Simulation summary

BaGe₇P₁₂ [R3̄, #148] by r²SCAN+rVV10 -> net magnetization 0.00 μB/atom
TiMgN₂ [R3̄m, #166] by r²SCAN+rVV10 -> incompressibility 221 GPa
GaCu₂Y₃ [Cmcm, #63] by DFT (r2SCAN) -> volume 22.3 A^3/atom
VZn₂N₃ [Cmc2₁, #36] by r²SCAN+rVV10 -> net magnetization 0.00 μB/atom
B-site ordered inverse spinel diiron nickel tetraoxide [P4₁22, #91], temperature: 300 by Boltzmann equation in r²SCAN+U -> average frequency-normalised phonon broadening at room temperature from r2SCAN+U Boltzmann transport calculations 1.20 %, relative contribution of phonon coherences to the lattice thermal conductivity at room temperature (BTE, r2SCAN+U) 3.00 %
BiCd₄O₁₀B₃ [Cm, #8] by hybrid DFT (HSE06) -> formation energy per atom -1.73 eV per atom
rhombohedral FeF3 [R-3c] by r²SCAN+rVV10 -> Λ50 at room temperature (phonon BTE, r2SCAN) 15.9 nm, four-phonon contribution to the total scattering rate of heat-carrying phonons at room temperature (BTE, r2SCAN) 10.0 %
CdAg₂SiSe₂S₂(010) slab [Pc, #7] by DFT (r2SCAN) -> ionisation energy 5.80 eV
ZnAl₂S₄ (zinc aluminum sulfide) [Fd3̄m, #227] by DFT (r2SCAN) -> elastic shear modulus 51 GPa, E 129 GPa
kotulskite (palladium monotelluride), (101̄0)-oriented surface by r²SCAN+rVV10 -> surface energy 0.69 J m⁻²
La3InO6 [Cmc21] by G0W0 with the Bethe-Salpeter equation (from r²SCAN) (remark: estimated for the indirect exciton, with the direct one at 4.37 eV) -> computed Eg^opt (G0W0+BSE) 4.27 eV
CoY₂Si₂ [C2/m, #12], wavelength: 1064, thickness: 10 by DFT-PBEsol -> lowest principal plasma energy 1.93 eV, median-to-maximum ratio of the plasma frequencies along the three principal axes 0.91, R(1064 nm) 55 %, −ε′/ε″ (1064 nm) 0.00, CIE 1976 lightness (L*) 74, CIE a* 0.00
Mo₃Nd₂O₁₂ [C2/c, #15] by hybrid DFT (HSE06) (remark: 4f levels left out) -> computed min. direct gap 5.13 eV
GaBiS₃ [P2₁/m, #11] by r²SCAN's bands fitted to HSE06's (with spin-orbit coupling) -> HSE06 band gap of the underlying bands, including spin–orbit coupling 1.82 eV
Al₃Pd₂Y(112̄0) slab [P6/mmm, #191] by DFT (r2SCAN) -> surface energy 1.58 J m⁻²
In₁₀CaO₁₆ [R3m, #160] by DFT (r2SCAN) -> high-frequency dielectric constant ε∞ (r2SCAN) 4.21
SrSc2Te4 [Pnma] by r²SCANh -> net magnetization 0.00 μB/atom
monoclinic indium orthovanadate [C2/m, #12] by DFT (r2SCAN) -> computed min. direct gap 3.46 eV
fluorite-type SrCl2 [Fm-3m] by rev-vdW-DF2 -> net magnetization 0.00 μB/atom
Si₃As₂O₉ [P6₃/m, #176] by DFT (r2SCAN) -> net magnetization 0.00 μB/atom
Rh₄YGe₂ [Pnma, #62] by DFT (r2SCAN) -> elastic shear modulus 65 GPa, E 174 GPa
Mn₃GeC [Pm3̄m, #221] by DFT (r2SCAN) -> largest site-resolved magnetic moment 3.00 Bohr magnetons, spontaneous magnetization 0.00 T, unsigned degree of spin polarisation at EF 0.00 %, ferromagnetic stabilization energy relative to the lowest competing magnetic order -57 meV per magnetic atom
FeCu₂I₄ [I4̄2m, #121], temperature: 300 by hybrid DFT (HSE06) -> fraction of the scattering of heat-carrying phonons arising from four-phonon (4ph) processes in an HSE06 Boltzmann transport calculation at room temperature 26.3 %, mean free path above which phonons carry half of the heat at room temperature (Boltzmann transport, HSE06) 44.8 nm
Ga₄Bi₂O₉ [P2₁2₁2, #18] by DFT (r2SCAN) -> elastic shear modulus 57 GPa, E 144 GPa